tetragonal rutile tin dioxide, under uniaxial strain of +1.6% in the [110] direction
functional: rVV10
ΔE vs. the undeformed cell: 2.936 meV atom⁻¹
uniaxial stress (+ tensile, − compressive): 4.757 GPa